With r2SCAN, we obtain for the (101̄0) Pt₃LiB surface in P6̄2m (remark: perhaps lowered by a distortion) a γ_surf of 1.46 J m⁻².
Calculations on the (100) surface of LaIrSi in P213 with r2SCAN yield a γ_surf of 1.58 J m⁻².